Simulation summary

According to harmonic transition-state theory on rev-vdW-DF2, BBB* → B2* + B* on Ru(10-15) (remark: this method missed its lab check on barriers) has a log10 of the forward rate constant in s⁻¹ (200 °C) of 5.9, a log10 of the forward rate constant in s⁻¹ (300 °C) of 7.0, a log10 of the forward rate constant in s⁻¹ (400 °C) of 7.9 and a log10 of the backward rate constant in s⁻¹ (300 °C, per site at unit coverages) of 8.6.
According to harmonic transition-state theory on r2SCAN+rVV10//rev-vdW-DF2, the elementary step BC* → C* + B* over Mo(110) (remark: the same calculation in rev-vdW-DF2 missed its lab check on barriers) has a log10 of the forward rate constant in s⁻¹ (200 °C) of 0.4, a log10 of the forward rate constant in s⁻¹ (300 °C) of 2.7, a log10 of the forward rate constant in s⁻¹ (400 °C) of 4.3 and a log10 of the backward rate constant in s⁻¹ (300 °C, per site at unit coverages) of 5.4.
According to harmonic transition-state theory on rev-vdW-DF2, the reaction cyclo[C(CF3)CHC(CF3)OSiHO]* → SiHOC(CF3)(CHC(CF3)(O))* on Rh(111) (remark: this method missed its lab check on barriers) has a log10 of the forward rate constant in s⁻¹ (200 °C) of 7.9, a log10 of the forward rate constant in s⁻¹ (300 °C) of 8.8, a log10 of the forward rate constant in s⁻¹ (400 °C) of 9.4 and a log10 of the backward rate constant in s⁻¹ (300 °C) of 11.7.
According to harmonic transition-state theory on rev-vdW-DF2, the reaction CO* → C* + O* on Si-terminated C54-TiSi2(111) (remark: this method missed its lab check on barriers; the surface itself rearranges; a much lower path may exist; only an estimate, as no saddle converged) has a log10 of the forward rate constant in s⁻¹ (200 °C) of 1.7, a log10 of the forward rate constant in s⁻¹ (300 °C) of 3.5, a log10 of the forward rate constant in s⁻¹ (400 °C) of 4.7, a log10 of the backward rate constant in s⁻¹ (300 °C, per site at unit coverages) of -4.6 and a log10 of the reaction probability per collision from the gas (300 °C) of -1.2.
At the harmonic transition-state theory on r2SCAN+rVV10//rev-vdW-DF2 level, the reaction Ti(N(CH3)2)2(Cp)* → Ti(N(CH3)2)(Cp)* + N(CH3)2* on N/Ti-terminated TiN(100) (remark: the same calculation in rev-vdW-DF2 missed its lab check on barriers) shows a log10 of the forward rate constant in s⁻¹ (200 °C) of 0.8, a log10 of the forward rate constant in s⁻¹ (300 °C) of 3.1, a log10 of the forward rate constant in s⁻¹ (400 °C) of 4.7 and a log10 of the backward rate constant in s⁻¹ (300 °C, per site at unit coverages) of 4.8.
At the harmonic transition-state theory on optB88-vdW//rev-vdW-DF2 level, bond cleavage in SiCl4* yielding SiCl3* and Cl* on the Ni/Si-terminated (111) facet of NiSi decorated with Si adatoms at 2.6 nm⁻² (lateral cell area: 1.16 nm²) (remark: the same calculation in rev-vdW-DF2 missed its lab check on clean surfaces' barriers; may be too fast, as any rise to the separated fragments isn't counted) shows a log10 of the forward rate constant in s⁻¹ (200 °C) of 5.5, a log10 of the forward rate constant in s⁻¹ (300 °C) of 6.7, a log10 of the forward rate constant in s⁻¹ (400 °C) of 7.5 and a log10 of the reaction probability per collision from the gas (300 °C) of -4.7.
According to harmonic transition-state theory on rev-vdW-DF2, the reaction Ir(EtCp)(chd)* + H* → Ir(chd)* + EtCpH* on Ir(111) (EtCpH: 1-ethylcyclopentadiene, chd: 1,3-cyclohexadiene) (remark: this method missed its lab check on barriers; the path may rise further; only an estimate, as no saddle converged) has a log10 of the forward rate constant in s⁻¹ (200 °C, per site at unit coverages) of -0.8, a log10 of the forward rate constant in s⁻¹ (300 °C, per site at unit coverages) of 1.7, a log10 of the forward rate constant in s⁻¹ (400 °C, per site at unit coverages) of 3.4 and a log10 of the backward rate constant in s⁻¹ (300 °C, per site at unit coverages) of -19.1.
At the harmonic transition-state theory on rev-vdW-DF2 level, WHBr* → WBr* + H* on W(110) (remark: this method missed its lab check on barriers) shows a log10 of the forward rate constant in s⁻¹ (200 °C) of 7.2, a log10 of the forward rate constant in s⁻¹ (300 °C) of 8.3, a log10 of the forward rate constant in s⁻¹ (400 °C) of 9.0 and a log10 of the backward rate constant in s⁻¹ (300 °C, per site at unit coverages) of 9.7.
At the harmonic transition-state theory on optB88-vdW//rev-vdW-DF2 level, the reaction AlH2(iPr-amd)* → AlH2* + iPr-amd* on Al-terminated θ-CuAl2(001) (iPr-amd: N,N'-diisopropylacetamidinate) (remark: the same calculation in rev-vdW-DF2 missed its lab check on barriers; the barrier may be too low, as DFT didn't follow the whole path; DFT didn't follow the whole path) shows a log10 of the forward rate constant in s⁻¹ (200 °C) of 5.1, a log10 of the forward rate constant in s⁻¹ (300 °C) of 6.7, a log10 of the forward rate constant in s⁻¹ (400 °C) of 7.9, a log10 of the backward rate constant in s⁻¹ (300 °C, per site at unit coverages) of 5.7 and a log10 of the reaction probability per collision from the gas (300 °C) of 0.0.
According to harmonic transition-state theory on optB88-vdW//rev-vdW-DF2, I atom transfer from adsorbed WOI3 to the Si-terminated (112) surface of tetragonal WSi2, leaving WOI2* (remark: the same calculation in rev-vdW-DF2 missed its lab check on barriers; the surface itself rearranges) has a log10 of the forward rate constant in s⁻¹ (200 °C) of 12.4, a log10 of the forward rate constant in s⁻¹ (300 °C) of 12.3, a log10 of the forward rate constant in s⁻¹ (400 °C) of 12.3 and a log10 of the backward rate constant in s⁻¹ (300 °C, per site at unit coverages) of 6.4.
According to harmonic transition-state theory on r2SCAN+rVV10//rev-vdW-DF2, Al(CH2CHCH2)Cl2(ads) → Al(CH2CHCH2)Cl(ads) + Cl(ads) on CoAl(110) with mixed Al/Co termination (remark: the same calculation in rev-vdW-DF2 missed its lab check on barriers; the slab's lower magnetic state isn't used) has a log10 of the forward rate constant in s⁻¹ (200 °C) of 12.3, a log10 of the forward rate constant in s⁻¹ (300 °C) of 12.3, a log10 of the forward rate constant in s⁻¹ (400 °C) of 12.4, a log10 of the backward rate constant in s⁻¹ (300 °C, per site at unit coverages) of 9.3 and a log10 of the reaction probability per collision from the gas (300 °C) of 0.0.
At the harmonic transition-state theory on rev-vdW-DF2 level, the AlCl2* → AlCl* + Cl* step on the Al-terminated γ-TiAl(110) slab (remark: this method missed its lab check on barriers) shows a log10 of the forward rate constant in s⁻¹ (200 °C) of 9.2, a log10 of the forward rate constant in s⁻¹ (300 °C) of 9.8, a log10 of the forward rate constant in s⁻¹ (400 °C) of 10.2 and a log10 of the backward rate constant in s⁻¹ (300 °C, per site at unit coverages) of 11.6.